Crystal  Case  Functional  Remark  Result
α-cristobalite SiO2(101) surface with 4.9 single silanol groups/nm²  reaction O-InMe2* + H → O-InMe* + CH4 (ligand's removal by a hydrogen atom; following O-H* + InMe3 → O-InMe2* + CH4; the grafted In is bonded to one O and one OH of the surface), cell area 1.63 nm²  HSE06-D3(BJ)//r2SCAN+rVV10 with a CCSD(T) cluster correction  not checked against measurements; a lower path may exist; an electron probably moves, or a bond changes, on adsorption; the surface has already gained unpaired spins  activation energy, taken as the largest minimum-to-saddle rise 0.22 eV
Si(110), with one H on each top Si atom  reaction Si-H* + Si2Cl6 → Si-Si(SiCl3)Cl2* + HCl (ligand exchange on a hydrogen-ended surface; SiCl3 = trichlorosilyl), 1.25 nm² cell  RPBE//r2SCAN+rVV10  not checked against measurements  E(TS) − E(adsorbed reactants) 3.01 eV; transition-state energy relative to the separated reactants 3.35 eV; reverse activation energy relative to the adsorbed products 1.85 eV; effective barrier with desorption included (largest climb from any state to a later one along the reaction path) 3.35 eV
H-covered Ge(111)  reaction SiH3CH3(g) + H* → SiH2CH3* + H2(g) (exchange with a surface group; the two bonds swap partners) at a surface Ge atom, 1.25 nm² cell  ωB97M-V//r2SCAN+rVV10 with a CCSD(T) cluster correction  not checked against measurements  surface reaction barrier from the adsorbed reactant, E_act 2.60 eV; transition-state energy relative to the separated reactants 2.37 eV; reverse activation energy from the adsorbed products 2.78 eV; overall reaction barrier, maximum energy rise from any state to a subsequent state, including product desorption 2.60 eV
β-Si3N4(0001) with 6.0 NH2 and 6.0 NH per nm²  etch step (*N)2(*NH)SiBr + HF(g) + H2O(g) → (*N)2(*NH)SiF + HBr(g) + H2O(g) (HF replacing Br, with H2O as the proton's relay), 1.50 nm² cell  RPBE//r2SCAN+rVV10  r2SCAN+rVV10 missed its lab check on barriers; a higher saddle may lie on the way; a proton is already shared or passed in the adsorbed state; the saddle covers only part of the step  E(TS) − E(adsorbed reactants) 1.45 eV